Relaxed structures from a DFT study of an O vacancy near the interface of amorphous La2O3 on amorphous HfO2

They can include metastable forms and reference structures, such as a clean host or a free molecule. Learned potentials proposed many of the starting structures, and made any amorphous part.

A periodic cell (Hf80La72O267, charge -2), relaxed in HSE06:
419
Lattice="11 11 0 -11 11 0 0 0 24.8596" pbc="T T T"
La -9.062 9.193 0.035
La 1.947 9.264 0.051
La 1.21 4.872 0.327
Hf -1.397 7.1 0.315
La 1.242 15.733 0.253
O 4.39 17.189 0.288
Hf -1.345 18.129 0.308
O 8.289 13.224 0.398
O 4.891 6.077 0.472
O -2.702 13.231 0.491
O 0.484 7.534 0.803
La 7.606 10.651 0.877
O -10.247 10.85 0.897
O 0.741 10.888 0.946
O 0.595 18.321 0.856
La -3.354 10.501 0.998
La 4.403 12.988 1.104
La -6.494 12.929 1.166
O -2.086 19.62 1.36
O 0.371 2.946 1.54
La -3.407 4.346 1.516
O -2.203 8.44 1.478
O 6.008 8.695 1.527
O 0.33 14.12 1.5
La -3.713 15.57 1.517
O -1.426 5.536 1.596
O -5.11 8.582 1.569
O -1.693 16.761 1.758
O 2.918 8.511 2.02
O -8.116 8.667 2.01
O 6.025 11.67 2.279
O -4.883 11.542 2.417
O 3.766 14.788 2.398
O -6.309 14.733 2.6
O 1.621 5.618 2.822
La 4.053 6.048 2.812
La 4.049 16.965 2.848
La -10.084 11.793 2.991
La 0.761 11.788 3.019
O -4.622 5.702 3.067
La 4.596 9.801 3.144
O -4.589 17.016 3.14
La 0.831 7.863 3.202
La -6.4 9.753 3.236
O 3.244 11.792 3.197
O -7.62 11.907 3.168
O -1.571 11.226 3.339
La -3.139 18.857 3.348
La 0.888 18.997 3.308
La -3.297 7.643 3.478
O 9.642 11.292 3.538
O -2.935 14.642 3.521
O -2.827 3.473 3.571
La -0.322 4.137 3.564
La -0.409 15.338 3.599
O 1.59 16.882 3.714
La -3.375 12.41 4.037
La 7.597 12.2 4.059
O -1.18 7.736 4.407
O 6.726 9.553 4.442
O 1.045 9.916 4.374
O 1.198 2.618 4.515
O -9.768 10.016 4.484
O 0.963 13.625 4.487
La 3.476 13.746 4.543
O -1.164 18.94 4.465
O -4.409 9.273 4.565
La -7.364 13.795 4.604
O -7.136 8.162 4.977
O 3.993 8.332 4.959
O 4.28 15.927 5.026
O 4.17 5.133 5.052
La -4.424 15.728 5.099
La -4.424 4.484 5.31
O 5.78 13.258 5.273
O -5.092 13.481 5.541
La -1.12 10.008 5.62
La 9.986 10.117 5.707
O -0.756 4.297 5.815
O -3.628 6.601 5.829
O -0.964 15.411 5.793
O -3.591 17.734 5.814
La 2.693 10.402 6.133
O 8.404 11.811 6.224
O -2.445 11.881 6.162
La -8.257 10.42 6.262
La 2.599 17.361 6.319
La 5.872 8.448 6.416
O 0.824 7.396 6.497
La -1.291 6.44 6.575
La -5.327 8.159 6.559
La -1.351 17.582 6.649
O 0.726 18.632 6.56
La 2.865 6.409 6.69
O -8.021 12.868 6.725
O 2.799 12.924 6.701
La 0.474 13.649 6.834
La 0.659 2.634 6.891
O -5.868 10.408 7.149
O 5.02 10.516 7.072
O 0.616 10.705 7.069
O -10.317 10.879 7.167
La -4.335 12.127 7.462
La 6.539 12.255 7.45
O -1.723 8.72 7.573
O 1.646 15.505 7.615
O 1.85 4.46 7.716
O 3.076 8.654 7.74
O -1.75 19.856 7.667
O -7.877 8.645 7.862
O 6.5 14.561 7.898
O 4.27 16.762 7.879
O 4.528 5.557 8.231
La 3.853 14.461 8.261
La -7.066 14.307 8.421
La 0.662 8.78 8.464
La 0.717 19.857 8.57
O -1.346 5.892 8.878
O 6.11 8.321 8.905
O -4.465 13.998 8.877
O -1.441 16.941 8.913
O -5.052 8.043 9.054
O 0.443 13.27 9.206
O 0.586 2.341 9.332
La 4.348 9.804 9.332
La -6.584 9.885 9.433
O -3.479 11.017 9.394
O 7.551 11.41 9.526
O 4.49 12.266 9.517
La -3.243 4.771 9.564
La -2.878 8.832 9.619
La 8.134 9.097 9.658
O -6.635 12.233 9.707
La -3.317 15.855 9.763
La 0.492 15.856 9.906
La 3.896 17.581 9.948
La 0.545 4.803 10.001
O 1.728 6.952 10.003
O 2.106 10.187 9.966
O 1.643 18.054 10.015
O -8.838 10.249 10.058
La -1.356 11.995 10.144
La 3.919 6.228 10.329
O -0.727 9.598 10.31
La 9.786 12.097 10.277
O 2.815 14.963 10.324
O -0.661 20.732 10.4
O 2.888 3.967 10.537
O -1.697 3.474 10.633
La 2.111 12.336 10.577
O -1.712 14.503 10.602
La -8.825 12.354 10.848
O 5.922 15.018 11.065
La -4.962 12.977 11.244
La 6.11 12.723 11.286
O -5.237 15.284 11.321
O 3.939 8.393 11.527
O -7.091 8.488 11.534
O -3.249 5.996 11.637
La 1.278 8.738 11.704
La 1.305 19.859 11.816
O -3.17 16.837 11.943
O -2.76 12.251 12.017
O 0.044 12.306 12.074
O -3.36 9.53 12.201
O 7.694 9.557 12.238
O 8.406 12.217 12.19
O 3.756 12.655 12.248
O 4.384 16.81 12.277
O 0.188 1.51 12.354
O -0.257 7.038 12.364
O 0.871 15.65 12.405
O -0.233 18.137 12.384
O -7.111 12.701 12.473
O 0.916 4.624 12.552
O 4.255 5.817 12.726
Hf -4.66 5.117 12.762
La 3.069 14.874 12.758
La -1.435 14.251 12.883
La -1.361 3.271 13.008
La -2.382 7.654 13.042
O 2.014 10.701 13.121
O -8.905 10.823 13.143
Hf -4.712 16.179 13.09
La -2.363 18.66 13.1
La 3.026 3.781 13.161
Hf -6.786 7.609 13.294
O 7.163 14.294 13.321
Hf 4.159 7.764 13.4
O -3.872 14.319 13.444
Hf -3.008 10.981 13.491
O 5.946 11.799 13.535
O -4.797 7.142 13.638
O 2.146 7.524 13.598
Hf 8.106 10.928 13.616
O -4.969 11.726 13.616
O 2.204 18.442 13.575
O 6.156 7.251 13.75
Hf 0.689 17.15 13.815
Hf 0.69 6.157 13.896
O -1.222 9.809 13.964
Hf 0.362 11.535 13.956
Hf 3.789 11.509 13.954
Hf -7.054 11.318 14.051
O -1.017 20.94 14.081
Hf 0.561 0.686 14.258
O -6.619 9.348 14.345
O 4.337 9.582 14.351
O -1.477 12.415 14.408
O 1.189 13.264 14.522
O 5.289 15.491 14.498
O -1.311 1.546 14.6
O -3.088 5.786 14.749
O -0.503 15.563 14.715
O 4.105 13.262 14.841
O -5.798 15.406 14.814
O 1.433 2.376 14.893
O -0.349 4.524 14.907
Hf 6.204 13.451 14.888
O 2.327 15.974 14.856
O -3.216 16.826 14.887
O -0.753 7.21 15.012
O 2.265 5.176 15.111
O 7.845 8.888 15.141
O -6.751 12.973 15.124
Hf -4.679 13.402 15.055
O -0.719 18.212 15.056
O -6.593 6.998 15.45
O -3.405 8.889 15.37
O 7.511 11.797 15.504
O 4.382 7.3 15.57
Hf -4.464 7.028 15.716
O -3.497 11.699 15.671
Hf 6.609 7.32 15.82
O -8.417 10.713 15.763
Hf -1.344 8.923 15.925
O -0.043 10.808 15.944
O 2.693 11.123 15.864
Hf 1.021 14.662 15.942
Hf -1.279 19.975 15.992
O -2.973 3.359 16.068
O -2.796 14.23 16.09
Hf 4.068 15.818 16.081
Hf -1.706 5.341 16.157
Hf 4.025 5.301 16.221
O 10.934 11.004 16.232
Hf -1.713 16.424 16.158
Hf -7.115 8.988 16.335
O -5.972 10.896 16.333
O 5.102 11.334 16.317
Hf 1.21 3.764 16.418
Hf 3.979 9.327 16.35
Hf -1.603 12.261 16.595
Hf 9.243 12.439 16.622
O 5.33 14.062 16.834
O 3.222 3.554 16.899
O 2.17 8.578 16.881
Hf -4.227 10.183 16.949
O 2.785 14.39 16.855
O 0.316 16.544 16.894
O 0.28 5.764 17.045
O -2.45 7.096 17.008
O 5.89 8.874 16.996
O -5.205 13.587 17.079
O -2.428 18.188 17.054
O -0.416 2.83 17.221
O -5.083 5.521 17.2
O -5.296 8.381 17.158
Hf -7.132 12.566 17.186
Hf 3.705 12.589 17.224
O -0.266 13.735 17.191
O 2.177 19.333 17.186
O 5.713 5.909 17.323
O 8.721 10.34 17.317
Hf 6.741 10.752 17.26
O -2.214 10.328 17.364
Hf -9.546 10.31 17.504
Hf 1.34 10.472 17.465
O -0.197 8.754 17.592
O 3.34 16.971 17.619
O -9.136 12.43 17.782
Hf 7.019 14.628 17.839
O -0.189 20.002 17.798
O 3.069 6.24 17.924
O 7.525 12.626 17.945
Hf 1.174 7.163 18.042
Hf -3.575 14.257 17.981
O -2.317 4.811 18.093
O 3.52 10.384 18.15
O -2.335 15.877 18.096
O -7.548 10.335 18.197
O 1.868 12.332 18.206
Hf 1.403 17.375 18.334
O 1.387 3.971 18.74
O -4.816 10.299 18.898
O 9.742 12.037 18.949
Hf -6.168 6.228 18.955
O 1.394 15.429 19.05
Hf -2.137 6.511 19.145
Hf 0.503 2.197 19.181
Hf 4.757 6.233 19.158
O -2.505 8.487 19.19
Hf -1.114 10.04 19.23
Hf 9.745 9.999 19.249
O 6.215 10.424 19.158
O -6.481 12.639 19.201
O 4.562 12.639 19.173
Hf -2.186 17.523 19.218
O 8.371 8.496 19.257
Hf 0.388 13.311 19.267
O 1.021 9.81 19.398
O -4.144 6.516 19.61
O -0.1 6.97 19.647
O -10.206 10.75 19.553
O -0.205 17.878 19.587
O 4.731 8.176 19.706
O -6.573 15.317 19.689
O 7.041 14.26 19.836
O 4.49 15.511 19.823
Hf -6.573 10.757 19.909
O -3.918 13.892 19.904
O -4.234 17.442 19.948
Hf 4.322 10.657 19.986
O -6.193 7.916 20.078
Hf -4.281 8.67 20.132
O 2.728 17.584 20.068
Hf 6.597 8.643 20.221
O -0.999 3.127 20.364
Hf 2.347 4.408 20.437
O -1.154 14.217 20.389
O -0.404 11.685 20.458
Hf 8.402 12.815 20.501
O 3.106 6.365 20.605
O 1.708 2.405 20.825
O -2.725 10.553 20.766
Hf -2.489 12.606 20.774
Hf 5.224 13.765 20.784
Hf 2.411 15.601 20.81
O 8.495 10.749 20.869
O 1.703 13.576 20.898
Hf -5.768 13.805 20.873
O -7.946 9.622 20.979
O -0.619 20.082 21.109
O -1.906 5.829 21.242
O 3.015 9.61 21.227
O -0.724 9.08 21.263
O -1.926 16.893 21.269
O 0.759 5.159 21.399
Hf -9.814 10.009 21.409
O -5.35 9.952 21.382
Hf 1.035 10.087 21.396
O 5.604 9.87 21.476
O 0.645 16.204 21.524
O 4.08 12.015 21.666
O -6.869 12.109 21.692
O 6.657 12.653 21.74
Hf -7.399 7.655 21.804
O -3.489 7.923 21.794
Hf -0.154 7.007 21.884
O 7.571 7.987 21.855
O -4.317 12.571 21.941
Hf -0.167 18.029 21.897
O 3.555 3.646 22.022
O 3.753 14.483 22.032
Hf 3.427 7.621 22.143
O -5.021 15.292 22.192
Hf -0.826 4.031 22.253
Hf -0.9 15.045 22.281
O 6.151 15.24 22.301
O -1.948 2.208 22.441
Hf -3.719 16.95 22.351
O 1.543 19.151 22.359
Hf -3.623 5.945 22.491
O 1.41 8.226 22.486
Hf -2.442 9.493 22.583
Hf 8.618 9.57 22.59
O -1.853 13.138 22.62
O 2.991 16.846 22.568
O -5.629 6.674 22.697
O 5.296 6.723 22.692
O -9.86 11.378 22.758
Hf 2.457 13.005 22.845
O 1.16 11.397 22.873
Hf -8.517 13.046 22.87
Hf -5.918 10.791 23.144
Hf 5.015 10.767 23.169
O -1.386 7.947 23.318
O -2.703 15.381 23.255
O 0.662 3.099 23.354
O -2.553 4.421 23.409
O 0.631 14.137 23.396
O -1.138 19.172 23.359
O 2.87 6.17 23.47
Hf 7.252 13.626 23.53
O -0.319 5.726 23.584
O -6.889 8.878 23.589
Hf 4.517 15.801 23.584
O -0.448 16.745 23.649
Hf 4.445 4.828 23.662
Hf -3.724 13.55 23.676
O 4.169 8.907 23.798
O -4.285 9.441 23.832
O 6.781 9.52 23.817
O -1.881 10.678 24.015
O 9.123 10.8 23.98
O -7.562 11.636 24.131
O 3.424 11.633 24.195
O 6.08 12.034 24.267
O -3.485 17.688 24.317
O -4.899 11.927 24.431
O 3.081 14.424 24.374
O 3.103 3.432 24.494
O -3.619 6.618 24.453
La -0.484 1.481 24.649
Hf -5.343 7.762 24.628
Hf 5.796 7.795 24.639
La -0.518 12.456 24.649
O -5.153 14.61 24.69
O 5.865 14.68 24.789
